Computed values

Within DFT-r2SCAN, CoNi<sub>3</sub>Sn<sub>4</sub> (space group No. 10) (remark: doubtful: it includes the strain energy of another functional's geometry) is found to have a heat of formation of -0.15 eV per atom.
Al<sub>2</sub>NP (space group No. 156) was studied in PET-MAD-S 1.6 (machine-learned potential), where its heat of formation equals -0.82 eV per atom.
Within DFT-r2SCAN, ordered In<sub>0.25</sub>Ga<sub>0.75</sub>As<sub>0.25</sub>Sb<sub>0.75</sub> (space group No. 160) (remark: doubtful: it includes the strain energy of another functional's geometry) is found to have a heat of formation of -0.24 eV per atom.
Within DFT-PBEsol, Mg2Zn3Cd3O8 (space group Pm) is found to have a heat of formation of -1.56 eV per atom.
Within MACE-MPA-0+D3(BJ) (machine-learned potential), ordered LiTa<sub>0.5</sub>Nb<sub>0.5</sub>O<sub>3</sub> (space group No. 15) is found to have a heat of formation of -2.72 eV per atom.
NaScBi<sub>2</sub>As<sub>2</sub> (space group No. 25) was studied in DFT-PBEsol, where its heat of formation equals -0.42 eV per atom.
Within PET-MAD-S 1.6 (machine-learned potential), TaNb<sub>2</sub>TiN<sub>4</sub> (space group No. 160) is found to have a heat of formation of -1.33 eV per atom.
ordered HgS<sub>0.25</sub>Se<sub>0.5</sub>Te<sub>0.25</sub> (space group No. 156) was studied in DFT-PBE (remark: doubtful: it includes the strain energy of another functional's geometry), where its heat of formation equals -0.18 eV per atom.
Within DFT-PBE, HfTaC<sub>2</sub> (space group No. 160) is found to have a heat of formation of -0.25 eV per atom.
PdPt<sub>2</sub>Te<sub>3</sub> (space group No. 36) was studied in PET-MAD-S 1.6 (machine-learned potential), where its heat of formation equals -0.26 eV per atom.
Within PW91, KScZr<sub>2</sub>O<sub>6</sub> (space group No. 38) (remark: doubtful: it includes the strain energy of another functional's geometry) is found to have a heat of formation of -3.15 eV per atom.
Within RPBE, PdPtGeSi (space group No. 6) (remark: doubtful: it includes the strain energy of another functional's geometry) is found to have a heat of formation of -0.46 eV per atom.
cubic lead titanium oxide (space group No. 221) was studied in DFT-PBEsol, where its heat of formation equals -2.39 eV per atom. In the lab, PbTiO3 (P4mm) shows a formation enthalpy of -1195 kJ/mol (298 K).
ordered CdS<sub>0.25</sub>Se<sub>0.25</sub>Te<sub>0.5</sub> (space group No. 156) was studied in MACE-MPA-0 (machine-learned potential), where its heat of formation equals -0.53 eV per atom.
ordered Ba<sub>0.5</sub>Sr<sub>0.5</sub>ZrO<sub>3</sub> (space group No. 225) was studied in rSCAN, where its heat of formation equals -3.63 eV per atom.
Within MACE-MPA-0 (machine-learned potential), Au<sub>8</sub>S (space group No. 71) is found to have a heat of formation of 0.21 eV per atom.